With r2SCAN+rVV10, we obtain for CsAgWS4 (P21/m, No. 11) a mean net atomic charge of Cs from Bader analysis of 0.84 e, a mean net atomic charge of Ag from Bader analysis of 0.40 e, a mean net atomic charge of W from Bader analysis of 1.78 e and a mean net atomic charge of S from Bader analysis of -0.76 e.
Calculations on ScTiSnC (P63mc) with DFT-r2SCAN yield a mean net atomic charge of Sc from Bader analysis of 1.57 e, a mean net atomic charge of Ti from Bader analysis of 1.54 e, a mean net atomic charge of Sn from Bader analysis of -0.95 e and a mean net atomic charge of C from Bader analysis of -2.16 e.
With r2SCAN+U, we obtain for MoSbO5 (P21/c, No. 14) a mean net atomic charge of Mo from Bader analysis of 2.68 e, a mean net atomic charge of Sb from Bader analysis of 3.18 e and a mean net atomic charge of O from Bader analysis of -1.17 e.
With r2SCAN+rVV10, we obtain for VHSeS (R3m, No. 160) a mean net atomic charge of V from Bader analysis of 1.49 e, a mean net atomic charge of H from Bader analysis of -0.36 e, a mean net atomic charge of Se from Bader analysis of -0.46 e and a mean net atomic charge of S from Bader analysis of -0.67 e.
Calculations on CaFe2Ga (Pmma, No. 51) with DFT-r2SCAN yield a mean net atomic charge of Ca from Bader analysis of 1.34 e, a mean net atomic charge of Fe from Bader analysis of -0.25 e and a mean net atomic charge of Ga from Bader analysis of -0.84 e.
Calculations on Ra3NBr3 (C2/m, No. 12) with r2SCAN+rVV10 yield a mean net atomic charge of Ra from Bader analysis of 1.47 e, a mean net atomic charge of N from Bader analysis of -1.89 e and a mean net atomic charge of Br from Bader analysis of -0.84 e.
With DFT-r2SCAN, we obtain for La2RhZn6 (P-3m1, No. 164) a mean net atomic charge of La from Bader analysis of 1.38 e, a mean net atomic charge of Rh from Bader analysis of -1.07 e and a mean net atomic charge of Zn from Bader analysis of -0.28 e.
Calculations on NaLiUBr6 (P-31c, No. 163) with r2SCAN+U yield a mean net atomic charge of Na from Bader analysis of 0.89 e, a mean net atomic charge of Li from Bader analysis of 0.92 e, a mean net atomic charge of U from Bader analysis of 2.27 e and a mean net atomic charge of Br from Bader analysis of -0.68 e.
Calculations on ordered Cs1.5Rb0.5TeO4 (P-3m1, No. 164) with DFT-r2SCAN yield a mean net atomic charge of Cs from Bader analysis of 0.89 e, a mean net atomic charge of Rb from Bader analysis of 0.89 e, a mean net atomic charge of Te from Bader analysis of 3.11 e and a mean net atomic charge of O from Bader analysis of -1.22 e.
Calculations on V4Mo4Cr (I4/mmm, No. 139) with DFT-r2SCAN yield a mean net atomic charge of V from Bader analysis of 0.55 e, a mean net atomic charge of Mo from Bader analysis of -0.48 e and a mean net atomic charge of Cr from Bader analysis of -0.25 e.
With r2SCAN+U, we obtain for PuVO5 (C2/c) a mean net atomic charge of Pu from Bader analysis of 2.75 e, a mean net atomic charge of V from Bader analysis of 2.31 e and a mean net atomic charge of O from Bader analysis of -1.01 e.
Calculations on Nb32N3 (P2/m, No. 10) with DFT-r2SCAN yield a mean net atomic charge of Nb from Bader analysis of 0.17 e and a mean net atomic charge of N from Bader analysis of -1.77 e.
Calculations on Sc2Rh3Si (P63/mmc, No. 194) with DFT-r2SCAN yield a mean net atomic charge of Sc from Bader analysis of 1.57 e, a mean net atomic charge of Rh from Bader analysis of -1.19 e and a mean net atomic charge of Si from Bader analysis of 0.44 e.
Calculations on C4H5O2N3 (P21, No. 4) with r2SCAN+rVV10 yield a mean net atomic charge of C from Bader analysis of 0.83 e, a mean net atomic charge of H from Bader analysis of 0.45 e, a mean net atomic charge of O from Bader analysis of -1.27 e and a mean net atomic charge of N from Bader analysis of -1.02 e.
With DFT-r2SCAN, we obtain for Ta3V3Ir2 (Pmm2, No. 25) a mean net atomic charge of Ta from Bader analysis of 0.77 e, a mean net atomic charge of V from Bader analysis of 0.81 e and a mean net atomic charge of Ir from Bader analysis of -2.37 e.
Calculations on YCuSi2 (P21/m, No. 11) with DFT-r2SCAN yield a mean net atomic charge of Y from Bader analysis of 1.67 e, a mean net atomic charge of Cu from Bader analysis of -0.58 e and a mean net atomic charge of Si from Bader analysis of -0.54 e.